Simulation summary

r2SCAN run on LaB3O6 (C2/c) finished: mean Bader basin volume (La) = 17.4 Å³, mean Bader basin volume (B) = 1.4 Å³, mean Bader basin volume (O) = 14.0 Å³
r²SCAN+rVV10 run on C4H5ClN2O4 (P2_1/c) finished: electron density of states mass = 9.1 m_e, effective density of conduction states at 300 K = 6.9e+20 per cm³, distance to the next conduction band = 0.00 eV, hole mass = 21 m_e, hole density of states mass = 14 m_e, effective density of valence states at 300 K = 1.3e+21 per cm³
r2SCAN run on Sc5Al2Te2 (Cmce) finished: plasma frequency = 1.73 eV, rms Fermi velocity = 1.77 ×10⁵ m/s, resistivity times mean free path = 31.5 ×10⁻¹⁶ Ω m², lowest plasma frequency = 1.38 eV, highest plasma frequency = 1.92 eV, resistivity times mean free path along best axis = 25.5 ×10⁻¹⁶ Ω m²
r²SCAN+U run on NaTlWF6 (P-31c) finished: site moments (W) = 0.95 μB, site moments (F) = 0.03 μB
r2SCAN run on Mg2Rh3Ga (Cmmm) finished: colour CIELAB (L*) = 77, colour CIELAB (a*) = 0.00, colour CIELAB (b*) = 2, colour CIELAB (C*) = 2
r2SCAN run on Ag2Au6Zn3 (C2/m) finished: mean Bader charge (Ag) = 0.13 e, mean Bader charge (Au) = -0.36 e, mean Bader charge (Zn) = 0.62 e
r2SCAN run on CaMg9Au2 (I41/amd) finished: resistivity times mean free path along worst axis = 29.3 ×10⁻¹⁶ Ω m²
r²SCAN+rVV10 run on C40H28O2P2 (P-1) finished: electron density of states mass = 6.4 m_e, effective density of conduction states at 300 K = 4.1e+20 per cm³, distance to the next conduction band = 0.80 eV, hole mass = 16 m_e, hole density of states mass = 9.8 m_e, effective density of valence states at 300 K = 7.7e+20 per cm³
HSE06 run on RbCrGeSe3 (P2_1/m) finished: calculated least direct gap = 1.37 eV
r2SCAN run on cuprostibite (Cu2Sb) finished: wavelength (dip in reflectance) = 630 nm, reflectance (dip in reflectance) = 41 %
r2SCAN run on Sc2NiGe3 (Cm) finished: nearest neighbours (Ni–Ge) = 2.30 Å, nearest neighbours (Sc–Ge) = 2.75 Å
r2SCAN run on ThTi2O6 (C2/c) finished: bulk modulus = 175 GPa